Computed values

optB88-vdW//rev-vdW-DF2 predicts that NH2NH adsorbed on Ir(111) precovered with 2.9 CH2CHCH2 per nm² (1.03 nm² cell) (remark: the same calculation in rev-vdW-DF2 missed its lab check on clean surfaces; the layer rearranges into a higher form than its reference, and a lower one may exist) has a formation energy relative to NH$_3$(g) and H$_2$(g) of 1.01 eV and a shift in adsorption energy vs. the clean surface (positive if weaker) of 0.61 eV. r2SCAN+rVV10//rev-vdW-DF2 gives the CHCCHCCHO adsorbate on Rh(100) (remark: the same calculation in rev-vdW-DF2 missed its lab check) a reaction energy to form it from the gases CH$_4$, H$_2$O and H$_2$ of 5.07 eV.